DFT results

Task: estimate the r²SCAN+rVV10 result for the etch step (*Ge)(*GeH)GeBr2 + HBr(g) → (*Ge)GeBr3 + *GeH2 (HBr breaking the Ge-Ge chain bond; once the site has reacted with 1 HBr) on Ge(110), with one H on each top Ge atom (1.36 nm² cell) (remark: other bonds change too).
Answer: Ge-Br distance at the transition state (a bond that the reaction forms) 3.47 Å, Ge-H distance at the transition state (a bond that the reaction forms) 1.98 Å, scissile Br–H bond length in the transition structure 1.55 Å and scissile Ge–Ge bond length in the transition-state geometry 3.38 Å